Compound & Symmetry & Functional & Result \\
\hline
La$_3$WO$_9$B & P6$_3$, hexagonal & r2SCAN & calculated density 6.60 g/cm3; formation energy ΔE$_{cp}$ relative to the most competing phases -17 meV/atom; atomization energy per atom 7.00 eV per atom \\
PtTbP & P$\bar{6}$m2, hexagonal & PBEsol & calculated density 11.45 g/cm3; electronic density of states at the Fermi level N(E$_F$) 0.40 per eV per atom \\
Y$_2$BrF$_5$ & P2$_1$/c, monoclinic & r2SCAN & calculated density 4.81 g/cm3; formation energy ΔE$_{cp}$ relative to the most competing phases 17 meV/atom; atomization energy per atom 5.83 eV per atom \\
Heusler SnCuRh$_2$ & Fm$\bar{3}$m, cubic & PBE & calculated density 10.74 g/cm3; formation energy ΔE$_{cp}$ relative to the most competing phases -74 meV/atom; atomization energy per atom 4.87 eV per atom; electronic density of states at the Fermi level N(E$_F$) 0.43 per eV per atom \\
CuSe$_3$Br & Pmna, orthorhombic & r2SCAN+rVV10 & calculated density 5.07 g/cm3; formation energy ΔE$_{cp}$ relative to the most competing phases 13 meV/atom; atomization energy per atom 2.92 eV per atom \\
Al$_3$Zr$_4$C$_6$ & R3m, rhombohedral & PBE & calculated density 5.32 g/cm3; formation energy ΔE$_{cp}$ relative to the most competing phases 23 meV/atom; atomization energy per atom 6.90 eV per atom; electronic density of states at the Fermi level N(E$_F$) 0.09 per eV per atom \\
Cu$_4$NpSi$_2$ & Cmmm, orthorhombic & r2SCAN & calculated density 8.86 g/cm3; atomization energy per atom 4.50 eV per atom; electronic density of states at the Fermi level N(E$_F$) 0.392 per eV per atom \\
GaTl$_3$S$_3$ & P$\bar{1}$, triclinic & optB86b-vdW & calculated density 7.01 g/cm3; formation energy ΔE$_{cp}$ relative to the most competing phases 10 meV/atom \\
SnGa$_2$Te$_4$ & I$\bar{4}$, tetragonal & r2SCAN & calculated density 5.34 g/cm3; formation energy ΔE$_{cp}$ relative to the most competing phases 83 meV/atom; atomization energy per atom 2.86 eV per atom \\
AgBaGe & P6$_3$/mmc, hexagonal & r2SCAN & calculated density 6.09 g/cm3; formation energy ΔE$_{cp}$ relative to the most competing phases 60 meV/atom; atomization energy per atom 3.38 eV per atom; electronic density of states at the Fermi level N(E$_F$) 0.88 per eV per atom \\
La3AsS3 & R3c & r2SCAN+rVV10 & calculated density 5.67 g/cm3; formation energy ΔE$_{cp}$ relative to the most competing phases -10 meV/atom; atomization energy per atom 5.92 eV per atom \\
Ca$_2$TeI$_2$ & R$\bar{3}$m, rhombohedral & r2SCAN+rVV10 & calculated density 4.15 g/cm3; formation energy ΔE$_{cp}$ relative to the most competing phases 1 meV/atom; atomization energy per atom 3.85 eV per atom \\
BiNiLa & P6$_3$/mmc, hexagonal & r2SCAN+rVV10 & calculated density 9.14 g/cm3; atomization energy per atom 4.60 eV per atom; electronic density of states at the Fermi level N(E$_F$) 0.288 per eV per atom \\
ThSnCl6 & P-6 & r2SCAN+rVV10 & calculated density 4.54 g/cm3; formation energy ΔE$_{cp}$ relative to the most competing phases 8 meV/atom; atomization energy per atom 4.28 eV per atom \\
BiCa$_2$I & C2/c, monoclinic & r2SCAN+rVV10 & calculated density 5.00 g/cm3; formation energy ΔE$_{cp}$ relative to the most competing phases 8 meV/atom; atomization energy per atom 3.48 eV per atom \\
K2LiCuF4 & P4/mmm & r2SCAN & calculated density 2.85 g/cm3; formation energy ΔE$_{cp}$ relative to the most competing phases 118 meV/atom; atomization energy per atom 3.86 eV per atom \\